Crystal; Symmetry; Theory; Drude plasma energy (mean over directions) [eV]; Drude plasma energy (in the basal plane) [eV]; Drude plasma energy (along c) [eV]; Resistivity times mean free path, ρλ (mean over directions) [10⁻¹⁶ Ω m²]; Resistivity times mean free path, ρλ (in the basal plane) [10⁻¹⁶ Ω m²]; Resistivity times mean free path, ρλ (along c) [10⁻¹⁶ Ω m²]
Nb2B; #164; DFT-r2SCAN; 4.738; 5.166; 3.737; 9.807; 8.446; 14.47